DFT (PBEsol) gives hexagonal Hf3C2Sb [P63/mmc] (biaxially strained by -1.5% in the (0001) plane) a volume of 15.0 Å³ per atom. DFT (PBEsol) predicts that tetragonal NiGdSb2 [P4/nmm] has a density of states within about 0.2 eV of the Fermi level of 0.675 states/eV per atom, a spin polarisation near the Fermi level of -15.03 % and a largest spin moment on one atom of 6.771 μB.